Q: What does LDA give for MnSnN2 (space group P3m1, trigonal) (-1.5% isotropic strain within the (0001) plane) (remark: doubtful)?
A: The density of states within about 0.2 eV of the Fermi energy is 0.505 states/eV per atom and the spin polarization near the Fermi level is -39.84 %.